First-principles data

triclinic K$_2$Mn(SO$_4$)$_2$·2H$_2$O (0 1 0) surface (P$\bar{1}$, triclinic), H termination above O | r2SCAN+U | E$_{surf}$: 0.2 J/m2
Li3PrSb2 (#164), (0001) facet, outermost layer a half layer of Li, subsurface Li and Sb | r²SCAN | E$_{surf}$: 0.5 J/m2
NiAs-type magnesium telluride (10$\bar{1}$0) surface (P6$_3$/mmc, hexagonal), Te termination above 2 Mg | r2SCAN+rVV10 | E$_{surf}$: 0.6 J/m2
LiBeP (P4/nmm), (100) surface, ending in half a plane of LiBeP over LiBeP | r²SCAN | E$_{surf}$: 0.8 J/m2
orthorhombic Ca$_2$ScGaTe$_5$ (0 1 0) surface (Cmc2$_1$, orthorhombic), ScTe termination above Te | r2SCAN+rVV10 | E$_{surf}$: 0.5 J/m2
orthorhombic La$_2$HfSe$_5$ (0 1 1) surface (Pnma, orthorhombic), La termination above Se | r²SCAN | E$_{surf}$: 0.5 J/m2
rhombohedral La$_3$RhO$_6$ (14$\bar{5}$0) surface (R$\bar{3}$, rhombohedral), LaO$_2$ termination above LaRhO$_2$ | r²SCAN | E$_{surf}$: 1.2 J/m2
monoclinic Ba$_2$UO$_2$(PO$_4$)$_2$ (0 0 1) surface (C2/m, monoclinic), O termination above O and Ba | r²SCAN | E$_{surf}$: 0.4 J/m2
orthorhombic Bi$_2$TiO$_5$ (1 0 0) surface (Pnma, orthorhombic), O termination above O and Bi | r²SCAN | E$_{surf}$: 0.7 J/m2
rhombohedral antimony selenide (01$\bar{1}$11) surface (R$\bar{3}$m, rhombohedral), Se (out of SbSe) termination above Sb (out of SbSe) and Se | r2SCAN+rVV10 | E$_{surf}$: 0.3 J/m2
L12 Mn$_3$Ir (1 1 1) surface, Mn$_3$Ir termination above Mn$_3$Ir | r²SCAN | E$_{surf}$: 1.9 J/m2
8H-silicon carbide (11$\bar{2}$0) surface (P6$_3$mc, hexagonal), SiC termination above SiC | r²SCAN | E$_{surf}$: 3.1 J/m2 [expt.: SiC (hexagonal, P63mc): mean surface energy 3 J/m²]
Ta3Ni2Si (Fd-3m), (100) surface, ending in half a plane of Si over 2 Ni | r²SCAN | E$_{surf}$: 2.9 J/m2
Zr3C2S (P63/mmc), (0001) surface, ending in half a plane of S over Zr | r²SCAN | E$_{surf}$: 1.6 J/m2
monoclinic cobalt metaphosphate (1 0 0) surface (C2/c, monoclinic), O (out of PO) termination above half a plane of Co, O, P (out of PO) and O | r2SCAN+U | E$_{surf}$: 0.8 J/m2
hexagonal Ti$_5$Ga$_3$ (10$\bar{1}$0) surface (P6$_3$/mcm, hexagonal), Ga termination above Ti | r²SCAN | E$_{surf}$: 2.1 J/m2
orthorhombic Sc$_2$Zn$_3$ (0 2 1) surface (Cmcm, orthorhombic), Zn termination above Sc | r²SCAN | E$_{surf}$: 1.7 J/m2
hexagonal La$_2$RhSi$_3$ (10$\bar{1}$0) surface (P6/mmm, hexagonal), half a plane of La termination above 2 Si | r²SCAN | E$_{surf}$: 1.6 J/m2
W3B2 (P4/mbm), (201) surface, ending in B over W | r²SCAN | E$_{surf}$: 2.8 J/m2
tetragonal ordered Sr$_{0.05}$Ca$_{0.95}$ (1 1 5) surface (P4/mmm, tetragonal), SrCa$_{19}$ termination above SrCa$_{19}$ | r²SCAN | E$_{surf}$: 0.5 J/m2
Pt2GaSn (P21/m), (100) surface, ending in 2 Pt over Sn | r²SCAN | E$_{surf}$: 1.2 J/m2
alpha-MnMoO4-type chromium vanadate (1 1 0) surface, O termination above O and Cr | r2SCAN+U | E$_{surf}$: 0.7 J/m2
orthorhombic VCoP (1 0 0) surface (Pnma, orthorhombic), V termination above Co | r²SCAN | E$_{surf}$: 2.7 J/m2
monoclinic LaCF (0 0 1) surface (C2/m, monoclinic), F termination above La | r²SCAN | E$_{surf}$: 0.4 J/m2